Computed values

Task: estimate the PBEsol on HSE06 geometries result for a nitrogen–vacancy defect pair (N_{O}–Vac_{Mg}) in B1 MgO (-1 charge state, total spin 1, close to C2v) (remark: such values missed their lab check; not corrected for spin contamination; values under 150 MHz may be the supercell's).
Answer: DSS 31577 MHz and magnitude of the zero-field splitting parameter E (spin-spin contribution only) 70 MHz

Q: What does DFT-HSE06 give for a carbon–gallium defect pair (C_{N}–Ga_{Al}) in w-AlN (q = +1, S = 1, approximate C1 symmetry) (remark: such values missed their lab check; not corrected for spin contamination; values under 150 MHz may be the supercell's)?
A: The DSS is 15165 MHz and the magnitude of the zero-field splitting parameter E (spin-spin contribution only) is 138 MHz.

Task: estimate the r2SCAN on HSE06 geometries result for Be on C's site next to N on C's site in C in Fd-3m (charge +1, spin 1, about C3v symmetry) (remark: such values missed their lab check; not corrected for spin contamination).
Answer: DSS 1611 MHz and magnitude of the zero-field splitting parameter E (spin-spin contribution only) 0.00 MHz